{"compound": "tetragonal ReMoO6", "space_group": "P4mm, No. 99", "system": "vanadium dopant on a Mo site, site fraction 1/4", "method": "GGA-PBEsol", "density of states within about 0.4 eV of the Fermi level [states/eV per atom]": 0.158}
{"compound": "cubic TiNbCo4", "space_group": "F-43m, No. 216", "system": "Vac_Co^{0} defect, 24-site supercell", "method": "DFT-LDA", "density of states within about 0.4 eV of the Fermi level [states/eV per atom]": 1.397}
{"compound": "C14 CaMg2", "system": "Mg_Ca^{0} defect, 36-site supercell", "method": "GGA-PBEsol", "density of states within about 0.4 eV of the Fermi level [states/eV per atom]": 0.647}
{"compound": "orthorhombic silicon carbide", "space_group": "Pmma, No. 51", "method": "GFN1-xTB (tight binding)", "density of states within about 0.4 eV of the Fermi level [states/eV per atom]": 0.186}